ZnSnO2 (C2/m, monoclinic) by rev-vdW-DF2 => cell length a 6.074 Å, cell parameter along the b axis 3.501 Å, unit-cell edge length c 11.79 Å, density ρ 5.808 g cm⁻³, mean nearest-neighbour (NN) spacing 2.107 Å, angle β between the conventional lattice vectors a and c 99.66 °
IrRuNa4O6 (C2, monoclinic), under uniaxial strain of +1.5% in the [100] direction by WC => maximum local spin moment 1.167 Bohr magnetons
ordered Zr0.25Ti0.75O2 (Cm, monoclinic), P = 5 GPa by DFT (PBE) => longest O–X distance (X = first-shell neighbor) 2.166 Å, relative change in volume ΔV/V_0 -2.801 %
InOBr (indium oxide bromide) (Pmmn, orthorhombic), under uniaxial strain of +1.5% in the [010] direction by vdW-DF-cx => E_strain 1.217 meV per atom, uniaxial stress (tension positive) 1.163 GPa
WN (P63/mmc) by WC => density of states N(E) averaged over approximately E_F ± 0.2 eV 0.390 states/eV per atom, mean Fermi velocity ⟨v_F⟩ 8.207 10⁵ m/s
Mn3KCs2F9 (R3m, rhombohedral) by PBE+U => maximum local spin moment 4.660 Bohr magnetons
RuSe2 (ruthenium diselenide) (Pa-3, cubic) by PET-OMat-S (machine-learned potential) => longitudinal sound velocity v_l (polycrystalline) 5.658 km/s, S-wave velocity of the polycrystalline material 3.297 km/s, Debye temperature (elastic) 415.7 K
V4NbC3 (P63/mmc, hexagonal), P = 5 GPa by r2SCAN meta-GGA => density of states N(E) averaged over approximately E_F ± 0.4 eV 0.592 states/eV per atom